Calculated properties

Formula	Space group	Case	Method	Remark	C$_{Q}$(¹¹⁵In) [MHz]	N↑ − N↓ in the atom's Voronoi cell [electrons]
bixbyite In$_{2}$O$_{3}$	-	Cr substituting for In (CrIn), charge +2, spin 1/2, on the In site with 6 O at a mean 2.19 Å, about C2 symmetry, nucleus: In with 6 O at 2.10 to 2.47 Å, 3.46 Å from the atom with the most spin, mean of 2 alike	DD-PBE0 on HSE06 geometries	-	-107	0.002
monoclinic Ga$_{2}$O$_{3}$	-	complex formed by In substituting for Ga and Ca substituting for Ga (InGa–CaGa), charge +1, spin 1, on the Ga site with 6 O at a mean 2.00 Å and the Ga site with 6 O at a mean 2.00 Å, about C1 symmetry, nucleus: In with 6 O at 2.07 to 2.22 Å, part of the defect, 3.76 Å from the atom with the most spin	PBEsol on HSE06 geometries	-	123	0.000
InGaZnO$_{4}$	P2/m	complex formed by a vacancy on the In sublattice and W substituting for In (VIn–WIn), Ga and Zn ordered in rows, charge -1, spin 1/2, on the In site with 6 O at a mean 2.19 Å and the In site with 6 O at a mean 2.19 Å, about C1 symmetry, nucleus: In with 6 O at 2.15 to 2.25 Å, 3.35 Å from the atom with the most spin	DD-PBE0 on HSE06 geometries	sensitive to the k-mesh	153	0.015